Computed values

We ran r2SCAN+rVV10 on CsTa25Te6Se4 (P4) and found that its shear modulus G is 25 GPa and its Young's modulus is 61 GPa.

We ran r2SCAN+rVV10 on rhombohedral Ir$_{2}$Si$_{3}$S$_{3}$ (R$\bar{3}$, #148) and found that its shear modulus G is 95 GPa and its Young's modulus is 235 GPa.

We ran r2SCAN+rVV10 on Cs6GaAl3As2Se6 (P21) and found that its shear modulus G is 11 GPa and its Young's modulus is 28 GPa.

We ran r2SCAN on rhombohedral lead cadmium titanium oxide (PbCd$_{3}$Ti$_{4}$O$_{12}$) (R$\bar{3}$, #148) and found that its shear modulus G is 35 GPa and its Young's modulus is 87 GPa.

We ran r2SCAN+D4 on rhombohedral AlSiTe (R$\bar{3}$m, #166) and found that its shear modulus G is 21 GPa and its Young's modulus is 51 GPa.

When tetragonal calcium manganese fluoride (CaMnF$_{4}$) (P4/mmm, #123) is calculated with r2SCAN+U, the shear modulus G is 31 GPa and the Young's modulus is 85 GPa.

We ran r2SCAN on hexagonal niobium gallium carbide (Nb$_{5}$Ga$_{2}$C$_{4}$) (P6$_{3}$/mmc, #194) and found that its shear modulus G is 120 GPa and its Young's modulus is 303 GPa.

When Cs2CaHgF6 (R3) is calculated with r2SCAN, the shear modulus G is 10 GPa and the Young's modulus is 26 GPa.

We ran r2SCAN on tetragonal manganese platinum antimonide (Mn$_{5}$Pt$_{6}$Sb$_{5}$) (I$\bar{4}$, #82) and found that its shear modulus G is 32 GPa and its Young's modulus is 87 GPa.

We ran r2SCAN+rVV10 on rhombohedral calcium lead sulfide (CaPbS$_{2}$) (R$\bar{3}$m, #166) and found that its shear modulus G is 36 GPa and its Young's modulus is 91 GPa.

We ran r2SCAN+rVV10 on monoclinic Sn$_{2}$(OH)Cl$_{2}$F$_{3}$ (C2/m, #12) and found that its shear modulus G is 8 GPa and its Young's modulus is 21 GPa.

We ran r2SCAN on ilmenite CdTiO3 (R-3) and found that its shear modulus G is 57 GPa and its Young's modulus is 153 GPa. Experiment gives CdTiO3 (perovskite, Pnma) a shear modulus of 98 GPa (isotropic aggregate value).